Calculated properties

Formula; Symmetry; Case; Method; Result; lab value
Cs4SeS4; No. 215; +4.5% biaxial strain in the (111) plane; PBEsol+D3(BJ); "elastic strain energy 9.938 meV atom⁻¹; average of the two in-plane principal stresses (tension taken as positive) 0.901 GPa"; -
TiSiC2; No. 156; +3% biaxial strain in the (0001) plane; DFT (PBEsol); "unit-cell parameter a 3.277 Å; lattice parameter c 15.55 Å; crystallographic density Dx 3.444 g/cm3; mean distance to the closest neighbouring atom 1.947 Å; minimum distance from C to its nearest neighbors 1.853 Å; d_max from C to its first coordination shell 2.064 Å"; -
Na2NiTiO4; No. 10; +0.75% biaxial strain in the (100) plane; DFT (PBE); "unit-cell parameter a 5.214 Å; cell parameter along the b axis 3.064 Å; lattice parameter c 5.719 Å; crystallographic density Dx 4.152 g/cm3; mean distance to the closest neighbouring atom 2.101 Å; minimum distance from Ti to its nearest neighbors 1.967 Å"; unstrained Na2NiTiO4 (NaFeO2 type, R-3m): density = 4.29 g/cm³ (X-ray density)
MnCoAlSi; No. 216; -0.75% uniaxial strain along [111]; vdW-DF-C09; "mean Fermi velocity ⟨vF⟩ 3.087 10⁵ m/s; elastic strain energy 0.631 meV atom⁻¹; uniaxial stress (tension positive) -2.590 GPa"; -